DFT results

crystal	symmetry	case	theory	remark	result	experimental value
wurtzite ZnO	P6₃mc, No. 186	H_O	HSE06 + a hydrogenic model with r2SCAN's band mass	the host's gap may be too narrow; this method missed its lab check	(+/0) level relative to the valence band maximum 2.51 eV; (+/0) level's depth below the conduction band minimum 0.03 eV	ZnO (P63mc): defect level below the conduction band 47 meV (for H, donor, hydrogen-oxygen vacancy centre), defect level below the conduction band 37 meV (for H, donor)
beta-Ga2O3	C2/m	Mg on Ga's site, octahedral Ga site, charge -1	PBEsol	-	Mg self-force constant along the softest principal axis 9.1 eV/Å²; Mg self-force constant in the principal direction of intermediate stiffness 12.9 eV/Å²; largest eigenvalue of the on-site force-constant matrix of Mg 13.2 eV/Å²	-
clean c-TaN(100) with a distorted structure	-	surface N atom (bonded to 4 Ta, and to C of the adsorbate; 0.3 Å above the adsorbate-free surface's top heavy atom) beside intact adsorbed acetic acid, coverage = 0.65/nm2	RPBE ΔSCF on r2SCAN+rVV10 geometries	its lab check passed, but had no case like this; the thin slab distorts; the surface is metastable, as it has a lower form; the slab is probably too thin, so it may be 0.4 eV off; at best metastable, as a reacted form is lower	N 1s binding energy (referenced to the Fermi level, calibrated to one measured line) 398.51 eV; N 1s core-level shift with respect to the substrate line 0.06 eV	-
Cl-covered Si(001)-2×1	-	reaction Si2H6(g) + Cl* → SiH3* + SiH3Cl(g) (exchange with a surface group; the two bonds swap partners) at a surface Ge atom next to Si, 2.36 nm² cell	RPBE//r2SCAN+rVV10	not checked against measurements; includes a rearrangement after desorption	maximum uphill energy along the full pathway through desorption, from any state to any later one 3.09 eV	-
gaseous Mo(CO)	-	name: carbonylmolybdenum	r2SCAN-D4//ωB97X-D3(BJ)	not checked against measurements; a ground state's spin is unsure	AEA 0.76 eV; vertical detachment energy (VDE) of the anion 0.76 eV	-
gaseous Fe(allyl)2	-	name: bis(allyl)iron	ωB97M-V//ωB97X-D3(BJ)	not checked against measurements; a ground state's spin is unsure	AEA 0.36 eV; vertical detachment energy (VDE) of the anion 1.35 eV	-
amorphous HfO₂ with 6.7 OH/nm²	-	reaction O-H* + Hf(NMe2)4 → O-Hf(NMe2)3* + HNMe2 (Hf(NMe2)4 = tetrakis(dimethylamido)hafnium), supercell area 1.19 nm², p_gas = 10 Pa	transition-state theory on HSE06-D3(BJ)//r2SCAN+rVV10	not checked against measurements; one patch of a glass that a learned potential made; with estimated vibrations	Arrhenius activation energy for product desorption into the gas phase at 250 °C 0.71 eV; decadic logarithm of the rate constant for release of the gaseous product from the surface in s⁻¹ at 250 °C 12.4	-
C54-TiSi₂	-	Ge_Si–V_Si center, lowest-energy structure on the migration pathway	RPBE	a rival form or path lies close; not checked against measurements	Ω_rel 2.1 Å³	-
aqueous-phase reaction of H₂F₃⁻ with Si(OH)₃-SiH₃ (Si cluster model) that breaks the Si-Si bond	-	associative pathway, 3 additional explicit waters, etchant concentration 1 mol/L	B3LYP-D4/C-PCM	this method missed its lab check	Gibbs free energy rise ΔG (25 °C, between the two barrier-defining points of ωB97M-V) 53.4 kJ mol⁻¹	-
H-free amorphous silicon oxycarbide with 9 at.% C (Si₄₂C₁₀O₆₄ model)	-	one CO2 molecule, guest in the ring of 10 Si, 1 C and 9 O forming one cell's bottleneck, centered 2.43 Å from the nearest atom of the guest-free glass, with a closest C–O contact of 2.52 Å	rev-vdW-DF2 on r2SCAN+rVV10 geometries	not checked against measurements; the glass is a bond-switching model; for the intact gas, which may also react with the glass	ETS − E_gas for permeation (TS: highest point of the easiest path through the glass, gas: free-gas reference state) 0.55 eV; diffusion energy barrier ΔE_diff (top of the easiest pathway through the glass, with the lowest-energy site as zero) 1.01 eV	-
O at the asymmetric 33.6° grain boundary (-2 -13 5)/(-3 -3 2) (Σ33) in bcc Mo	-	lowest-energy structure located, 2.86 solutes per nm²	r²SCAN	-	minimum O-Mo distance 2.07 angstrom; mean Bader charge on solute O -1.23 e; avg. Voronoi volume (O solutes) 11.3 Å³	-
silicon (001) (clean, 2x1 reconstruction)	-	band of the antisymmetric deformation of CH3 bonded to Si (2 modes per cell) at the reacting site after the step SiH3CH3(g) → SiH2CH3* + H* (at the two atoms of one dimer (bare Si and bare Si)), computational cell 2.4 nm² in area	PBEsol	the product may have lower forms	intensity-weighted harmonic frequency ΣI_iω_i/ΣI_i 1374 1/cm	-